{"formula": "amorphous Ga-Zn oxide (Ga:Zn = 2:1)", "case": "O atom (bonded to 2 Ga and 1 Zn; 3.39 Å from the defect) at an O vacancy holding two H (charge +2; as one H on metal and a hydroxyl; the missing O was bonded to 2 Ga and 1 Zn; nearest metals Ga at 1.8 Å, Ga at 1.9 Å, Zn at 3.2 Å, Ga at 3.4 Å and Ga at 3.5 Å)", "xc": "r²SCAN", "remark": "not checked against measurements; a learned potential made the glass; without the cell's charged background, about 0.2 eV higher per unit of positive charge; with the core hole its sign may differ", "initial-state oxygen 1s core-electron binding energy minus its mean value in the film without defects [eV]": 0.00, "O 1s BE shift (initial state only, same atom, defective minus pristine) [eV]": 0.21}
{"formula": "a-Ga-Zn-O (cation ratio Ga:Zn = 5:1)", "case": "O atom (bonded to 3 Ga; 2.74 Å from the defect) at an O vacancy holding two H (charge +2; as one H on metal and a hydroxyl; the missing O was bonded to 3 Ga; nearest metals Ga at 1.8 Å, Ga at 1.8 Å, Ga at 2.5 Å, Ga at 3.3 Å and Ga at 3.4 Å)", "xc": "r²SCAN", "remark": "not checked against measurements; a learned potential made the glass; without the cell's charged background, about 0.2 eV higher per unit of positive charge; with the core hole its sign may differ", "initial-state oxygen 1s core-electron binding energy minus its mean value in the film without defects [eV]": 0.06, "O 1s BE shift (initial state only, same atom, defective minus pristine) [eV]": 0.08}
{"formula": "a-In-Ga-O (cation ratio In:Ga = 1:5)", "case": "O atom (bonded to 1 In and 3 Ga; to 3 Ga without the defect; 3.33 Å from the defect) at an O vacancy (charge +2; the missing O was bonded to 3 Ga; nearest metals Ga at 1.8 Å, Ga at 2.3 Å, Ga at 2.4 Å, Ga at 2.5 Å and In at 3.5 Å)", "xc": "r²SCAN", "remark": "not checked against measurements; a learned potential made the glass; without the cell's charged background, about 0.2 eV higher per unit of positive charge; with the core hole its sign may differ", "initial-state oxygen 1s core-electron binding energy minus its mean value in the film without defects [eV]": 0.12, "O 1s BE shift (initial state only, same atom, defective minus pristine) [eV]": 0.28}